Calculated properties

With HSE06, we obtain for a Si dangling bond (backed by three Si, a centre of the Pb family) near the interface of Si(001)/SiO₂ interface (0.9 Å into the Si from interface 1, total charge +1, reaction: Si-H + H on an anion → bare Si + H2) (remark: one path at one site in one model; the H2 is bound to the site; may include a change elsewhere in the stack; this method missed its lab check) a transition-state energy relative to the isolated neutral dangling bond, gas-phase H₂ and a hole at the Si valence-band maximum of 0.62 eV and a product-state energy referenced to the neutral dangling bond alone, gaseous H₂ and a hole at the valence band edge of Si of 0.14 eV. With r2SCAN on HSE06 geometries, we obtain for the N–Cu complex (N_O–Cuᵢ) in α-quartz silica (charge +1, spin 1/2, about C1 symmetry, nucleus: Cu with 1 N at 1.82 Å and 3 O at 1.93 to 2.31 Å, part of the defect and with the most spin) (remark: not checked against measurements) a copper-63 quadrupolar coupling constant of -54.7 MHz. With RPBE on rescaled PBEsol geometries, we obtain for the step edge parallel to [1-10] between (110) terraces of tungsten disilicide (C11b structure, unreconstructed, one layer high, from the vicinal (2 2 -1) surface with terraces 15.6 Å wide, second lowest-energy edge termination in PBEsol at midway chemical potentials, whose least coordinated atom is Si with 5 neighbours, stoichiometric) (remark: such dipoles came out smaller than the few measured ones) a step dipole moment per repeat unit (positive when it reduces the work function) of -0.237 D. With r2SCAN+rVV10, we obtain for a free-standing (001) film of 10 cation layers cut from rutile (P42/mnm) TiO2 (2×2 cell, with 8 H2O taken up on each face per 84 Å² cell) (remark: the same calculation in HSE06 missed its lab check; sensitive to the arrangement of H; the k-mesh can miss a band edge) a depth of the bulk valence band maximum below the average of the two surface vacuum levels of 6.09 eV. Calculations on gaseous Sn(Me-amd)2 (Me-amd: N,N'-dimethylacetamidinato) with PBE0-D3(BJ) yield a shortest Sn-N distance, centre to ligand of 2.189 Å, a longest Sn-N bond length, centre to ligand of 2.359 Å, an IAO net atomic charge on the central tin atom of 0.70 e and a Bader partial charge on the Sn centre of 1.22 e. With LAK on r2SCAN geometries, we obtain for an O atom (bonded to 1 In, 1 Ga and 1 Zn; 3.72 Å from the defect) at an O vacancy (charge 0; the missing O was bonded to 1 Ga and 2 Zn; nearest metals Ga at 1.6 Å, Zn at 1.7 Å, Zn at 2.1 Å, Zn at 2.9 Å and Ga at 3.0 Å) in low-density non-crystalline InGaZnO₄ (mass density 5.24 g/cm³) (remark: such values missed their lab check; a learned potential made the glass; includes a lasting rearrangement of the glass) a NQCC C_Q for ¹⁷O of 4.60 MHz. With transition-state theory on HSE06-D3(BJ)//r2SCAN+rVV10, we obtain for the reaction MoCl5 → MoCl4* + Cl* at a full inhibitor layer of aniline (bound by aniline + OH* → C6H6N* + H2O; 3.6 per nm²) on wurtzite CoO(0001) with 5.7 bridging OH per nm² (a model of native cobalt oxide) (cell footprint 1.40 nm², gas pressure set to 10 Pa) (remark: not checked against measurements; from a constrained structure, not a true saddle; its electronic state is in doubt; other bonds change too; the rate leaves out the wait in a deeper state, so may be far too fast; the top may be a constrained point on the way into the layer; with estimated vibrations) a log10 kr (reverse reaction, kr in s⁻¹) at 400 °C of -2.0. Calculations on SiClI₃(ads) on NbSi₂(10-12) with Si termination with r2SCAN+rVV10//rev-vdW-DF2 (remark: the same calculation in rev-vdW-DF2 missed its lab check on binding energies) yield a Gibbs adsorption energy within the harmonic approximation at 200 °C and 10 Pa of 0.54 eV, a Gibbs adsorption energy within the harmonic approximation at 300 °C and 10 Pa of 0.81 eV and a Gibbs adsorption energy within the harmonic approximation at 400 °C and 10 Pa of 1.08 eV. Calculations on solid As4O6 (SMILES O1[As]2O[As]3O[As]1O[As](O2)O3) (molecular crystal, space group Fd-3m, 2 formula units per primitive cell) with rev-vdW-DF2 yield a calculated density of 3.960 g/cc, a lattice constant of 10.990 Å and a lowest zone-centre optical phonon wavenumber of 78 1/cm. Calculations on S bound to the Ti vacancy in titanium disilicide [#70] (S coordinated by 4 Ti and 6 Si, one Si displaced from its lattice site onto the Ti sublattice) with r2SCAN+rVV10 on rescaled r2SCAN geometries (remark: not checked against measurements) yield an interstitial S–vacancy binding energy without zero-point correction (positive = attractive) of 2.30 eV and a vacancy trap binding energy for the sulfur interstitial (attraction positive, r2SCAN ZPVE included) of 2.31 eV. With RPBE//r2SCAN+rVV10, we obtain for the reaction SiMe3(NMe2) → C5H14NSi* + H* (by C-H scission; SiMe3(NMe2) = (dimethylamino)trimethylsilane) on Cu (110), bare (cell footprint 1.08 nm²) (remark: not checked against measurements) an E(adsorbed products) − E(separated reactants), with the surface annealed of 0.93 eV. With HSE06, we obtain for K on the Ga site (K_Ga) in β-gallium(III) oxide (4i site, CN = 6 (O), mean d = 2.00 Å) a nearest-neighbour K–O distance, charge state 0 of 2.28 Å, an off-center displacement of K (charge state 0) of 0.16 Å, a nearest-neighbour K–O distance, charge state -1 of 2.29 Å, an off-center displacement of K (charge state -1) of 0.31 Å, a nearest-neighbour K–O distance, charge state -2 of 2.28 Å and an off-center displacement of K (charge state -2) of 0.23 Å. Calculations on gaseous HfCpF3⁺ (doublet, cation of: (cyclopentadienyl)trifluorohafnium) with ωB97X-D3(BJ) yield a min. Hf-C distance (centre to ligand) of 2.583 Å, a longest Hf–C distance from the central atom to a ligand of 2.641 Å, a center–ligand internuclear distance R(Hf–F) of 1.883 Å, a ∠(Cp–Hf–F)_min of 106 °, a ∠(Cp–Hf–F)_max of 113 ° and a minimum bond angle θ(F–Hf–F) of 108 °. With a collision-limit estimate on ωB97M(2)//PBE0-D3(BJ) with Lindemann falloff, we obtain for the gas-phase reaction MoBr4 → MoBr3 + Br (remark: not checked against measurements) a log₁₀ kub (s⁻¹), upper bound at T = 300 °C and p(N₂) = 100 Pa of -9.8. With optB88-vdW//rev-vdW-DF2, we obtain for the reaction acac* + NH3* → Hacac* + NH2* on Rh(111) (Hacac: acetylacetone (enol), acac: acetylacetonate) (remark: not checked against measurements) a reaction energy relative to isolated adsorbed species, without coadsorbate interactions of 0.29 eV. Calculations on the reaction MoO2Cl2 → MoO2Cl* + Cl* at a full inhibitor layer of methoxytrimethylsilane (bound by SiMe3(OMe) → SiC4H11O* + ½ H2; 2.6 per nm²), less one molecule per cell, on Mo (110), bare (cell footprint 1.54 nm², gas pressure set to 10 Pa) with transition-state theory on optB88-vdW//r2SCAN+rVV10 (remark: not checked against measurements; the product can fall back, so it assumes a further step that takes 1 s; with estimated vibrations) yield a common logarithm of the net per-site reaction rate in s⁻¹ at 250 °C, competition from other reactions ignored of -0.5, a common logarithm of the net per-site reaction rate in s⁻¹ at 400 °C, competition from other reactions ignored of -0.4 and a common logarithm of the net per-site reaction rate in s⁻¹ at 550 °C, competition from other reactions ignored of -0.3. With LDA, we obtain for polar orthorhombic ZrO₂ (space group 29) with cation-site Er at 6.25% and compensating O vacancies on 1.56% of the O sublattice (fully relaxed (zero stress), one Zr₃₀Er₂O₆₃ SQS realization, single ferroelectric domain, Voigt axes 1 ∥ long lattice vector and 3 ∥ P counted from fluorite) (remark: not checked against measurements) a piezoelectric tensor component e33 of -1.61 C/m², a piezoelectric tensor component e31 of -0.71 C/m², a piezoelectric tensor component e32 of -1.61 C/m², a piezoelectric tensor component e15 of -0.08 C/m² and a piezoelectric tensor component e24 of 0.78 C/m². Calculations on a surface N atom (bonded to 5 Ta, and to Si of the adsorbate; 0.4 Å below the adsorbate-free surface's top heavy atom) beside reacted SiH4 (split into SiH2 (on N and Ta) and 2 × H (on Ta)) on adsorbate-free cubic-phase TaN(100) with structural distortion (θ = 0.65 nm⁻²) with r2SCAN on r2SCAN+rVV10 geometries (remark: the thin slab distorts; the surface is metastable, as it has a lower form; other products may be lower) yield a N Bader charge (ground state) of -1.95 e and a net Bader charge of the core-ionized nitrogen atom, core-hole charge included of -1.58 e. Calculations on regular Al-O bond near the a-HfO₂/a-Al₂O₃ interface (0.3 Å into the amorphous Al2O3 from interface 2, total charge 0, reaction: Al-O + H2O → Al-OH + H-O) with HISS (remark: one path at one site in one model; not checked against measurements) yield a forward activation energy of 0.83 eV, an activation energy of the reverse reaction of 0.12 eV and an energy difference between final and initial states, E_f − Ei of 0.71 eV. With DD-PBE0 on HSE06 geometries, we obtain for the Al–O complex (Al_Si–Oᵢ) in β-silicon nitride (charge +1, spin 1, about C1 symmetry, nucleus: Si with 4 N at 1.71 to 1.78 Å, 1.78 Å from the atom with the most spin) (remark: the isotropic part lacks core polarization) a ²⁹Si Fermi contact term of 11.8 MHz and an anisotropic ²⁹Si hyperfine constant b (A∥ = a + 2b) of -0.19 MHz. Calculations on an F atom (in C4HF6; bonded to C; F-C 1.31 Å; one of 2 alike) of reacted hexafluorobutadiene (turned into C4HF6 (with H from the slab, on Ru)) on Ru(0001) surface with a monolayer of hydrogen adsorbed at fcc hollow sites (θ = 0.99 nm⁻²) with RPBE ΔSCF on r2SCAN+rVV10 geometries (remark: its lab check passed, but had no case like this; other products may be lower) yield a F 1s core-electron binding energy (CEBE) from EF on a scale anchored to one measured line of 687.56 eV. Calculations on gaseous TiI2 (name: titanium diiodide) with CCSD(T)//ωB97X-D3(BJ) yield a first vertical ionization energy of 8.07 eV. Calculations on a Ga atom (neighbours O at 1.81, 1.87, 1.99 and 2.08 Å; H at 1.59 Å; nearest metal Ga at 3.04 Å; 1.58 Å from the defect) at an O vacancy holding one H (charge -1; as H on metal; the missing O was bonded to 3 In and 1 Ga; nearest metals Ga at 1.7 Å, In at 1.8 Å, In at 2.5 Å, Ga at 3.6 Å and Ga at 3.7 Å) in indium gallium oxide (amorphous, 1 In per 1 Ga) with LAK on r2SCAN geometries (remark: such values missed their lab check; a learned potential made the glass; metals trap two of the electrons, and in HSE06 such forms are almost never as stable as charge +1; the sign means little, as η is near 1) yield a gallium-71 quadrupolar coupling C_Q of 15.8 MHz and an asymmetry parameter η of the electric field gradient tensor of 0.90. With r2SCAN+rVV10//PBE0-D3(BJ), we obtain for the gas-phase reaction AlH2(CH2CHCH2) → AlH(CH2CHCH2) + H (remark: not checked against measurements) a ΔrH(298 K) of 320.3 kJ mol⁻¹.